With DFT-r2SCAN, we obtain for an O atom (bonded to 3 In and 1 Zn; 3.38 Å from the defect) at an O vacancy (charge 0; the missing O was bonded to 2 Ga and 1 Zn; nearest metals Ga at 1.5 Å, Ga at 1.6 Å, Zn at 1.9 Å, Zn at 3.1 Å and Ga at 3.7 Å) in a-InGaZnO<sub>4</sub> at a low density of 5.24 g/cm³ (remark: such values missed their lab check; a learned potential made the glass; the sign means little, as η is near 1) a ¹⁷O quadrupolar coupling constant C_Q of 2.53 MHz and an asymmetry parameter η of the electric field gradient tensor of 0.96.

Calculations on Ge on Si's site next to a vacancy of O in alpha-quartz SiO2 in P3221 (charge +1, spin 1/2, about C1 symmetry, nucleus: O with 2 Si at 1.61 Å, 4.28 Å from the atom with the most spin) with DD-PBE0 on HSE06 geometries (remark: this charge is never the stable one) yield a ¹⁷O A<sub>iso</sub> of -4.52 MHz, an anisotropic part b of the ¹⁷O hyperfine interaction (A∥ = a<sub>iso</sub> + 2b) of -0.57 MHz, an eQV_zz/h at the ¹⁷O nucleus of -5.48 MHz and a spin density integrated over the atom's Voronoi cell of 0.003 electrons.

With DFT-r2SCAN, we obtain for a defect pair of a substitutional C impurity at the O site and a substitutional F impurity at the O site (C<sub>O</sub>–F<sub>O</sub>) in monoclinic hafnium dioxide in P2<sub>1</sub>/c, #14 (in its lowest form at each charge) (remark: the pair may not be bound; the supercell may bias an open shell's anisotropy; not checked against measurements) a lowest principal value of the force dipole tensor at defect charge q = +4, Fermi level at the top of the valence band (positive when it dilates the crystal) of -7.0 eV, an intermediate principal value of the elastic dipole tensor (positive = expansive) for charge state +4, Fermi level at the VBM of 5.1 eV and a largest principal elastic dipole component, q = +4, Fermi level referenced to and set at the VBM (positive sign for lattice dilation) of 11.8 eV.

With optB88-vdW//r²SCAN+rVV10, we obtain for the reaction Ru(tmm)(CO)3 → C7H5O3Ru* + H* (by C-H scission; Ru(tmm)(CO)3 = tricarbonyl(trimethylenemethane)ruthenium) at a full inhibitor layer of thiophene (bound by thiophene → C4H4S*; 2.5 per nm²), less one molecule per cell, on clean Ru(0001) surface (1.57 nm² cell) (remark: not checked against measurements) a reaction energy with the products still adsorbed, referenced to the separated reactants of -1.52 eV.

With RPBE on rescaled r²SCAN geometries, we obtain for a free-standing 1.12 nm thick (110) film of Mo in Im-3m (5 atomic layers, with 7.1 N atoms/nm² adsorbed in an ordered layer on the top face) (remark: this method missed its lab check on elements' work functions) a work function Φ averaged over both faces of 4.87 eV.

Calculations on the gas-phase reaction Al(N(CH3)2)Cl2 → Al(N(CH3)2)Cl + Cl with ωB97M-V//PBE0-D3(BJ) (remark: not checked against measurements) yield a 298 K enthalpy of reaction of 505.8 kJ/mol.

Calculations on the reaction Si2H6(g) → Si2H5* + H* (dissociative adsorption) at neighbouring atoms of two dimers in one row (bare Si and bare Si) on clean Si(001)-(2×1) surface (2.36 nm² cell) with r²SCAN+rVV10 yield a d(Si–Si) at the TS (bond formed) of 2.98 Å, a R(H-Si) in the transition-state geometry, new bond of 1.83 Å, a R(Si-H) in the transition-state geometry, bond broken of 1.62 Å and a lower bound on the imaginary vibrational wavenumber of the transition state of 81 cm⁻¹.

With HSE06 ΔSCF on r²SCAN geometries, we obtain for a defect pair of a substitutional C impurity at the Si site and a substitutional O impurity at the N site (C<sub>Si</sub>–O<sub>N</sub>) in β-silicon nitride (charge +1, on the N site with 3 Si at 1.73 Å, atom: N with 1 C at 1.40 Å and 2 Si at 1.81 to 1.84 Å, 1.4 Å from the defect) (remark: such values missed their lab check) a N 1s XPS chemical shift vs. the equivalent site in the defect-free crystal of 1.82 eV and a N 1s BE shift referenced to the mean over N sites in the pristine host of 1.92 eV.

Calculations on the band of the antisymmetric Al-F stretch of F bonded to two Al (mixed with the motion of the slab's own bonds; skeletal bend at Al bonded to three F and three O; the lower in wavenumber of 2 such; 8 modes per cell) on fluorinated α-Al2O3(0001), with 15.3 bridging F per nm² (1.4 nm² cell) with rev-vdW-DF2 yield a mean length of the bonds involved in the stretch of 1.832 Å.

With ωB97M-V/SMD//B3LYP-D4, we obtain for the second saddle point on the path by which F⁻ cleaves the Ge–Si bond of the SiGe model compound Ge(SiH<sub>3</sub>)<sub>3</sub>-SiH<sub>3</sub> in water (3 further explicit waters, etchant at 1 mol/L, direct path with no adduct; at this point: Ge-O forms and H transfer) an IAO-derived charge of the germanium center of 0.33 e, an IAO charge q(Si) of the leaving atom of -0.05 e and a forming-bond Ge–O Wiberg index of 0.29.

With rev-vdW-DF2, we obtain for cyclo[CH(CH2CH3)CH2CH2CH2CH2] adsorbed on Ir(111) a ZPE change on adsorption of -0.11 eV, a Bader net charge Q<sub>ads</sub> of 0.09 e, an adsorption-induced work function change at a coverage of one adsorbate per 1.03 nm² of -0.93 eV and a harmonic ν<sub>max</sub> of the adsorbate of 3015 cm⁻¹.

Calculations on an In atom (neighbours O at 2.02, 2.08, 2.08, 2.11 and 2.31 Å; nearest metal Ga at 3.05 Å; 4.03 Å from the defect) at an O vacancy (charge +1; the missing O was bonded to 2 In, 1 Ga and 1 Zn; nearest metals Ga at 1.6 Å, In at 2.2 Å, In at 2.3 Å, Zn at 2.6 Å and Ga at 3.2 Å) in amorphous In-Ga-Zn oxide (In:Ga:Zn = 3:1:1) with HSE06 on r²SCAN geometries (remark: not checked against measurements; a learned potential made the glass; the structure isn't a minimum in HSE06; it may ionize in a larger cell; this method's Ga and In couplings were 30 to 70% too small in two measured radicals; the isotropic part lacks core polarization; this form is never the stable one in HSE06) yield an isotropic ¹¹⁵In HFCC of 76.3 MHz, a ¹¹⁵In hyperfine interaction along the principal axis of weakest coupling of 75.2 MHz, an intermediate-magnitude principal value of the ¹¹⁵In hyperfine tensor of 76.1 MHz and a ¹¹⁵In HFCC (largest-magnitude principal component) of 77.8 MHz.

With HSE06 at r²SCAN's lattice, we obtain for a defect pair of a substitutional B impurity at the Be site and a vacant Be site (B<sub>Be</sub>–Va<sub>Be</sub>) in wurtzite beryllia (charge +1, C1 symmetry) a defect bond length d_B-O (shortest) of 1.428 Å.

Calculations on CHC(ads) → C2(ads) + H(ads) on HfSi(210) (Si termination, b < c < a setting) with harmonic transition-state theory on r²SCAN+rVV10//rev-vdW-DF2 (remark: the same calculation in rev-vdW-DF2 missed its lab check on barriers) yield a log10 of the forward rate constant in s⁻¹ at 200 °C of 2.7, a log10 of the forward rate constant in s⁻¹ at 300 °C of 4.5, a log10 of the forward rate constant in s⁻¹ at 400 °C of 5.9 and a log10 of the backward rate constant in site⁻¹ s⁻¹ at 300 °C and unit coverages of 5.7.